GGA-PBE predicts that NbNi3 (Pmmn) (-1% biaxial strain in the (001) plane) has a maximum first-shell bond length around niobium of 2.653 Å and a strain component in the direction normal to (001) of 0.908 %.

GGA-PBE gives monoclinic Ta2NbWO8 (C2/m, monoclinic) (+2.4% (001) biaxial strain) a maximum first-shell bond length around niobium of 2.117 Å and a strain component in the direction normal to (001) of -2.982 %.

r2SCAN meta-GGA gives monoclinic Nb2AsP (Cc, monoclinic) (-0.8% (001) biaxial strain) a maximum first-shell bond length around niobium of 2.623 Å and a strain component in the direction normal to (001) of 0.686 %.

GGA-PBEsol gives monoclinic HfTaNb2C4 (C2/m, monoclinic) (-1% (001) biaxial strain) a maximum first-shell bond length around niobium of 2.256 Å and a strain component in the direction normal to (001) of 0.533 %.

r2SCAN meta-GGA predicts that NbMoO4 (C2/m) (-2.4% biaxial strain in the (010) plane) has a maximum first-shell bond length around niobium of 2.087 Å and a strain component in the direction normal to (010) of 0.400 %.

GGA-PBEsol predicts that Nb3TiO8 (P2/m) (+1.5% uniaxial strain along [001]) has a maximum first-shell bond length around niobium of 2.063 Å and a strain averaged over the two transverse directions of -0.620 %.

r2SCAN meta-GGA gives orthorhombic TaNbAsP (Imm2, orthorhombic) (-1.5% (001) biaxial strain) a maximum first-shell bond length around niobium of 2.612 Å and a strain component in the direction normal to (001) of 1.485 %.

GGA-PBE gives orthorhombic NbWSi4 (Amm2, orthorhombic) (+0.75% (010) biaxial strain) a maximum first-shell bond length around niobium of 2.761 Å and a strain component in the direction normal to (010) of -0.694 %.

r2SCAN meta-GGA gives orthorhombic Pb3HfNb2O9 (Cmmm, orthorhombic) (-1% (001) biaxial strain) a maximum first-shell bond length around niobium of 2.053 Å and a strain component in the direction normal to (001) of 0.673 %.

GGA-PBEsol predicts that monoclinic Ti5Nb2NiSi8 (Pm, monoclinic) (+2% (001) biaxial strain) has a maximum first-shell bond length around niobium of 2.761 Å and a strain component in the direction normal to (001) of -2.369 %.

GGA-PBE predicts that orthorhombic Ta2NbSi6 (C222, orthorhombic) (-1% (001) biaxial strain) has a maximum first-shell bond length around niobium of 2.809 Å and a strain component in the direction normal to (001) of 0.354 %.

GGA-PBEsol gives monoclinic TaNb2P3 (Cm, monoclinic) (uniaxial strain ∥ [010]: -1.5%) a maximum first-shell bond length around niobium of 2.520 Å and a strain averaged over the two transverse directions of 0.479 %.

GGA-PBEsol gives orthorhombic Nb2O5 (Cmmm, orthorhombic) a maximum first-shell bond length around niobium of 2.213 Å.

PBE+D3(BJ) predicts that monoclinic LaNbS4 (Cm, monoclinic) (at a pressure of 2 GPa) has a maximum first-shell bond length around niobium of 2.484 Å and a volume strain ε_V of -7.183 %.

GGA-PBE predicts that orthorhombic TiNbGe4 (F222, orthorhombic) (-4.5% (001) biaxial strain) has a maximum first-shell bond length around niobium of 2.788 Å and a strain component in the direction normal to (001) of 2.580 %.

r2SCAN meta-GGA gives orthorhombic Ta2NbWMo2 (Cmm2, orthorhombic) (+0.5% (100) biaxial strain) a maximum first-shell bond length around niobium of 2.822 Å and a strain component in the direction normal to (100) of -0.426 %.

GGA-PBEsol gives monoclinic HfTi2Nb3N6 (C2/m, monoclinic) (uniaxial strain ∥ [001]: +2%) a maximum first-shell bond length around niobium of 2.256 Å and a strain averaged over the two transverse directions of -0.588 %.

GGA-PBEsol predicts that monoclinic Li2TaNbO6 (C2, monoclinic) (uniaxial strain ∥ [010]: +1%) has a maximum first-shell bond length around niobium of 2.042 Å and a strain averaged over the two transverse directions of -0.095 %.

GGA-PBEsol gives orthorhombic TaNb3N4 (Pmm2, orthorhombic) (-1.5% (001) biaxial strain) a maximum first-shell bond length around niobium of 2.194 Å and a strain component in the direction normal to (001) of 0.970 %.

GGA-PBEsol predicts that monoclinic YNbO4 (P21, monoclinic) (-1.6% (100) biaxial strain) has a maximum first-shell bond length around niobium of 2.146 Å and a strain component in the direction normal to (100) of 1.234 %.

PBE+D3(BJ) predicts that orthorhombic NbW3Se8 (Pmm2, orthorhombic) has a maximum first-shell bond length around niobium of 2.583 Å.

r2SCAN+D3(BJ) predicts that orthorhombic NbMo3S8 (Pmm2, orthorhombic) (uniaxial strain ∥ [001]: +1.5%) has a maximum first-shell bond length around niobium of 2.462 Å and a strain averaged over the two transverse directions of -0.275 %.

GGA-PBEsol predicts that HfTiNb2N4 (Pmm2) (+1.5% biaxial strain in the (001) plane) has a maximum first-shell bond length around niobium of 2.255 Å and a strain component in the direction normal to (001) of -1.099 %.

r2SCAN meta-GGA predicts that Ti2Nb3Mo3 (Pmm2) (-1.2% biaxial strain in the (010) plane) has a maximum first-shell bond length around niobium of 3.296 Å and a strain component in the direction normal to (010) of 1.440 %.

r2SCAN meta-GGA predicts that orthorhombic TaNbO4 (Cmmm, orthorhombic) has a maximum first-shell bond length around niobium of 2.088 Å.

GGA-PBEsol gives baddeleyite-type NbNO (P21/c) (+1.5% biaxial strain in the (001) plane) a maximum first-shell bond length around niobium of 2.202 Å and a strain component in the direction normal to (001) of -1.097 %.

GGA-PBEsol gives orthorhombic VNbO4 (Cmmm, orthorhombic) a maximum first-shell bond length around niobium of 1.999 Å.

r2SCAN meta-GGA gives monoclinic Ta2Nb4CN2 (C2, monoclinic) (uniaxial strain ∥ [001]: +1%) a maximum first-shell bond length around niobium of 2.181 Å and a strain averaged over the two transverse directions of -0.285 %.

GGA-PBEsol gives orthorhombic Ti2Nb2CoRu3 (Fmmm, orthorhombic) (-1.5% (100) biaxial strain) (remark: doubtful) a maximum first-shell bond length around niobium of 2.661 Å and a strain component in the direction normal to (100) of 2.277 %.

GGA-PBE gives orthorhombic AlNbO4 (Cmmm, orthorhombic) (-1% (001) biaxial strain) a maximum first-shell bond length around niobium of 1.996 Å and a strain component in the direction normal to (001) of 0.536 %.

GGA-PBE predicts that orthorhombic NbW2Mo (Pmmm, orthorhombic) has a maximum first-shell bond length around niobium of 2.782 Å.

GGA-PBEsol predicts that orthorhombic Ti2ZrNbGe2Si6 (C222, orthorhombic) (-1.6% (010) biaxial strain) has a maximum first-shell bond length around niobium of 2.743 Å and a strain component in the direction normal to (010) of 0.678 %.